Simulation summary

r2SCAN with HSE06 band edges predicts that a lanthanum atom occupying a gallium lattice site (LaGa) in luzonite-type Ga0.75Al0.25As (ordered compound, μi set to the pure elements) (remark: not converged with the cell's size; not checked against measurements) has a formation energy with Fermi level in mid gap of 0.07 eV and a most stable charge with Fermi level in mid gap of 0.00 e.
PBE0-D3(BJ)/SMD//B3LYP-D4 with 12 explicit outer waters predicts that the aqueous equilibrium [Ce(H2O)8]³⁺ + C2H6O2 ⇌ [Ce(C2H6O2)(H2O)6]³⁺ + 2 H2O (ligand, in any protonation state: ethylene glycol) (remark: the same calculation in ωB97M-V/SMD missed its lab check; the method's mean absolute error on like measurements is 3.3 log units) has a log10 of the binding constant at 25 °C of 3.6.